bare cubic TaN(100), distorted, surface Ta atom (bonded to 5 N, and to N and Si of the adsorbate; 0.4 Å below the adsorbate-free surface's top heavy atom) beside reacted SiH3(NiPr2) (split into C6H16NSi (on N and Ta) and H (on Ta)), coverage 0.65 per nm²; PBEsol ΔSCF on r²SCAN+rVV10 geometries (remark: its lab check passed, but had no case like this; the thin slab distorts; the surface is metastable, as it has a lower form; the slab is probably too thin, so it may be 0.4 eV off; other products may be lower); Ta 4f7/2 core-level shift with respect to the substrate line: -0.09 eV
amorphous SiO2 with 4.1 Si-CH3 groups/nm², Ta atom (bonded to 5 Cl, and to O of the surface) of intact adsorbed TaCl5, coverage = 0.69/nm2; r²SCAN ΔSCF on r²SCAN+rVV10 geometries (remark: not checked against measurements; one small patch, and a learned potential made the glass; less sure for a transition metal in a compound); EB(Ta 4f7/2) − EB(Ta 4f7/2 of Ta bonded to 5 Cl in gas-phase TaCl5): -1.40 eV; Ta 4f7/2 CLS in the initial-state approximation, relative to Ta bonded to 5 Cl in an isolated TaCl5 molecule: -0.62 eV; final-state term of ΔBE(Ta 4f7/2) vs. gas-phase TaCl5 (reference Ta bonded to 5 Cl): -0.78 eV
hydroxylated α-Al2O3(0001) surface with 15.3 bridging OH groups per nm², Ta atom (in C8H24N4Ta; bonded to 4 N, and to O of the surface) of the adsorbed product of the step O-H* + Ta(NMe2)5 → O-Ta(NMe2)4* + HNMe2, coverage = 0.73/nm2; PBEsol ΔSCF on r²SCAN+rVV10 geometries (remark: not checked against measurements; the product may have lower forms; less sure for a transition metal in a compound); core-level Ta 4f7/2 binding-energy shift (relative to Ta bonded to 5 N in gaseous Ta(NMe2)5): -0.45 eV
bare Mo(110), Ta atom (in C8H24N4Ta; bonded to 4 N, and to 2 Mo of the surface) of reacted Ta(NMe2)5 (split into C8H24N4Ta (on Mo) and C2H6N (on Mo)), coverage 0.89 per nm²; PBEsol ΔSCF on r²SCAN+rVV10 geometries (remark: not checked against measurements; other products may be lower; less sure for a transition metal in a compound); core-level Ta 4f7/2 binding-energy shift (relative to Ta bonded to 5 N in gaseous Ta(NMe2)5, after adding the adsorbate-free surface's work function): -0.73 eV